Formula; Space group; Functional; Remark; Result
Nb4P5; #87; PBEsol+DMFT; -; "max. long-lived d moment (PM state) 0.086 Bohr magnetons; largest equal-time local magnetic moment of any d shell 1.722 Bohr magnetons; quasi-particle mass in units of the bare band mass 1.091"
Cd4SnSTe4; R-3m; PET-OMAD-S (machine-learned potential); -; softest optical mode frequency at q = 0 (negative if unstable) -33.37 cm-1
HfZr2NbTe8; #10; rVV10; -; softest optical mode frequency at q = 0 (negative if unstable) 24.74 cm-1
CrRu5Si4; #123; DFT (PBEsol); "not the ground state; doubtful"; spin polarization around the Fermi energy 18.18 %